Computed values

| crystal | system | functional | remark | result |
|---|---|---|---|---|
| aqueous oxidation of the Si-C bond in Si(OH)F₂-CH₃, a cluster model of a low-k organosilicate, by H₂O₂ with F⁻ | 3 further explicit waters, etchant at 1 mol/L, its parts already together, multistep oxidation | LC-ωPBE-D3(BJ)/SMD//B3LYP-D4 | this method missed its lab check | Gibbs energy of the reactant complex relative to the separated reactants (25 °C) 10.7 kJ/mol; Gibbs energy of the first transition state relative to the separated reactants (Si-O forms and H transfer, 25 °C) 39.2 kJ/mol; Gibbs energy of the intermediate relative to the separated reactants (adduct, 25 °C) 33.5 kJ/mol; Gibbs energy of the second transition state relative to the separated reactants (C-O forms, Si-C breaks, O-O breaks and H transfer, 25 °C) 152.5 kJ/mol; Gibbs energy of the product complex relative to the separated reactants (25 °C) -329.9 kJ/mol |
| the aqueous cleavage of the Si-O bond of Si(OSiH3)(CH3)2-OSiH3 (a cluster model of a low-k organosilicate) by HF2⁻ with NH4⁺ | 3 further explicit waters, etchant at 1 mol/L, its parts already together, associative path | PBE0-D3(BJ)/SMD//B3LYP-D4 | this method missed its lab check | Gibbs energy of the reactant complex relative to the separated reactants (25 °C) 25.4 kJ/mol; Gibbs energy of the first transition state relative to the separated reactants (Si-F forms and H transfer, 25 °C) 80.8 kJ/mol; Gibbs energy of the intermediate relative to the separated reactants (adduct, 25 °C) 71.9 kJ/mol; Gibbs energy of the second transition state relative to the separated reactants (Si-O breaks and 2 H transfers, 25 °C) 78.5 kJ/mol; Gibbs energy of the product complex relative to the separated reactants (25 °C) 32.7 kJ/mol |
| aqueous cleavage of the Si-Sb bond of SiH2(OH)-SbH2 (a cluster model of antimony-doped silicon) by HF2⁻ with NH4⁺ | 3 further explicit waters, etchant at 1 mol/L, its parts already together, associative path | ωB97M-V/SMD//B3LYP-D4 | this method missed its lab check | Gibbs energy of the reactant complex relative to the separated reactants (25 °C) 25.6 kJ/mol; Gibbs energy of the first transition state relative to the separated reactants (Si-F forms, 25 °C) 48.7 kJ/mol; Gibbs energy of the first intermediate relative to the separated reactants (adduct, 25 °C) 36.1 kJ/mol; Gibbs energy of the second transition state relative to the separated reactants (Si-Sb breaks, 25 °C) 36.8 kJ/mol; Gibbs energy of the second intermediate relative to the separated reactants (with the bond broken and a new group on the center, 25 °C) 26.6 kJ/mol; Gibbs energy of the product complex relative to the separated reactants (25 °C) -80.4 kJ/mol |
| aqueous-phase reaction of HF₂⁻ with Si(SiH₃)F₂-SiH₃ (Si cluster model) that breaks the Si-Si bond | 6 further explicit waters, etchant at 1 mol/L, associative path | ωB97M-V/SMD//B3LYP-D4 | this method missed its lab check | Gibbs energy of the reactant complex relative to the separated reactants (25 °C) 16.8 kJ/mol; Gibbs energy of the first transition state relative to the separated reactants (Si-F forms, 25 °C) 26.2 kJ/mol; Gibbs energy of the first intermediate relative to the separated reactants (adduct, 25 °C) 2.1 kJ/mol; Gibbs energy of the second transition state relative to the separated reactants (Si-F forms and H transfer, 25 °C) 33.2 kJ/mol; Gibbs energy of the second intermediate relative to the separated reactants (adduct, 25 °C) 8.9 kJ/mol; Gibbs energy of the third intermediate relative to the separated reactants (with the bond broken and a new group on the center, 25 °C) 26.2 kJ/mol |
| Ge-Ge bond cleavage in GeH₂(GeH₃)-GeH₃ (a cluster model of germanium) by HF₂⁻ in aqueous solution | 4 further explicit waters, etchant at 1 mol/L, direct path with no adduct | PBE0-D3(BJ)/SMD//B3LYP-D4 | this method missed its lab check | Gibbs energy of the reactant complex relative to the separated reactants (25 °C) 24.2 kJ/mol; Gibbs energy of the intermediate relative to the separated reactants (with the bond broken and a new group on the center, 25 °C) 141.7 kJ/mol |
| HCl-induced splitting of Al(OH)F(H₂O)-NHAl(OH)₂(H₂O) (AlN model cluster) at its Al–N bond under aqueous conditions | 3 further explicit waters, etchant at 1 mol/L, its parts already together, a path on which the metal first binds the new group | r2SCAN-D4/SMD//B3LYP-D4 | this method missed its lab check; includes the metal's uptake of water; the metal may hold too few waters; forms with a further bridge, which can be much lower, were left out | Gibbs energy of the reactant complex relative to the separated reactants (25 °C) -61.5 kJ/mol; Gibbs energy of the first transition state relative to the separated reactants (Al-Cl forms, 25 °C) -9.8 kJ/mol; Gibbs energy of the intermediate relative to the separated reactants (with the bond whole and a new group other than water on the metal, 25 °C) -35.1 kJ/mol; Gibbs energy of the second transition state relative to the separated reactants (Al-N breaks and H transfer, 25 °C) 22.7 kJ/mol; Gibbs energy of the product complex relative to the separated reactants (25 °C) -83.4 kJ/mol |
| Si-H bond oxidation by ClO⁻ in water (Si cluster model Si(SiH₃)(OH)₂-H) | 3 further explicit waters, etchant at 1 mol/L, multistep oxidation | ωB97M-V/SMD//B3LYP-D4 | this method missed its lab check | Gibbs energy of the reactant complex relative to the separated reactants (25 °C) 12.7 kJ/mol; Gibbs energy of the first transition state relative to the separated reactants (Si-O forms, 25 °C) 30.0 kJ/mol; Gibbs energy of the intermediate relative to the separated reactants (adduct, 25 °C) 26.8 kJ/mol; Gibbs energy of the second transition state relative to the separated reactants (H-O forms, Si-H breaks and O-Cl breaks, 25 °C) 67.0 kJ/mol; Gibbs energy of the product complex relative to the separated reactants (25 °C) -422.1 kJ/mol |
| breaking of the germanium–germanium bond in Ge(SiH₃)₂(OH)-GeH₃ (a molecular model of SiGe) by the HF₂⁻ ion in water | 3 further explicit waters, etchant at 1 mol/L, direct path with no adduct | ωB97M-V/C-PCM//B3LYP-D4 | this method missed its lab check | Gibbs energy of the reactant complex relative to the separated reactants (25 °C) 25.8 kJ/mol; Gibbs energy of the intermediate relative to the separated reactants (with the bond broken and a new group on the center, 25 °C) 115.2 kJ/mol; Gibbs energy of the second transition state relative to the separated reactants (H transfer, 25 °C) 129.1 kJ/mol; Gibbs energy of the product complex relative to the separated reactants (25 °C) 16.9 kJ/mol |
| the aqueous cleavage of the Si-N bond of Si(NH2)(OH)2-NH2 (a cluster model of silicon nitride) by two HF | 3 further explicit waters, etchant at 1 mol/L, its parts already together, associative path | LC-ωPBE-D3(BJ)/SMD//B3LYP-D4 | this method missed its lab check | Gibbs energy of the reactant complex relative to the separated reactants (25 °C) -12.5 kJ/mol; Gibbs energy of the first transition state relative to the separated reactants (Si-F forms, 25 °C) 2.7 kJ/mol; Gibbs energy of the first intermediate relative to the separated reactants (adduct, 25 °C) -47.7 kJ/mol; Gibbs energy of the second transition state relative to the separated reactants (2 H transfers, 25 °C) -42.0 kJ/mol; Gibbs energy of the second intermediate relative to the separated reactants (adduct, 25 °C) -83.1 kJ/mol; Gibbs energy of the third transition state relative to the separated reactants (Si-F forms, 25 °C) -42.6 kJ/mol |
| the aqueous cleavage of the Si-N bond of SiCl(OH)2-NHSiH3 (a cluster model of nitride with leftover Cl) by HF with HCl | 3 further explicit waters, etchant at 1 mol/L, its parts already together, associative path | ωB97M-V/C-PCM//B3LYP-D4 | this method missed its lab check | Gibbs energy of the reactant complex relative to the separated reactants (25 °C) 14.6 kJ/mol; Gibbs energy of the first transition state relative to the separated reactants (Si-F forms, 25 °C) 39.7 kJ/mol; Gibbs energy of the intermediate relative to the separated reactants (adduct, 25 °C) -26.6 kJ/mol; Gibbs energy of the second transition state relative to the separated reactants (Si-N breaks, 25 °C) -5.3 kJ/mol; Gibbs energy of the product complex relative to the separated reactants (25 °C) -75.2 kJ/mol |
| the aqueous cleavage of the Y-O bond of Y(OH)2(H2O)-OSi(OH)3 (a cluster model of a silicate of Y) by H3PO4 | 3 further explicit waters, etchant at 1 mol/L, a path on which the metal first binds the new group | LC-ωPBE-D3(BJ)/SMD//B3LYP-D4 | this method missed its lab check; includes the metal's uptake of water; the metal may hold too few waters; forms with a further bridge, which can be much lower, were left out | Gibbs energy of the reactant complex relative to the separated reactants (25 °C) -118.5 kJ/mol; Gibbs energy of the first transition state relative to the separated reactants (Y-O forms, 25 °C) -100.0 kJ/mol; Gibbs energy of the second transition state relative to the separated reactants (Y-O forms, 25 °C) -119.1 kJ/mol; Gibbs energy of the second intermediate relative to the separated reactants (with the bond whole and a new group other than water on the metal, 25 °C) -145.5 kJ/mol |
| aqueous cleavage of the Si-Si bond of SiH-Si at a corner of a ten-atom cage cut from silicon and capped with H, as on a (111) face (a cluster model of silicon) by water (helped by NH3) | 3 further explicit waters, etchant at 1 mol/L, direct path with no adduct | r2SCAN-D4/SMD//B3LYP-D4 | this method missed its lab check | Gibbs energy of the reactant complex relative to the separated reactants (25 °C) 26.0 kJ/mol; Gibbs energy of the first transition state relative to the separated reactants (Si-O forms, Si-Si breaks and H transfer, 25 °C) 73.7 kJ/mol; Gibbs energy of the intermediate relative to the separated reactants (with the bond broken and a new group on the center, 25 °C) 69.6 kJ/mol; Gibbs energy of the second transition state relative to the separated reactants (H transfer, 25 °C) 70.9 kJ/mol; Gibbs energy of the product complex relative to the separated reactants (25 °C) -12.9 kJ/mol |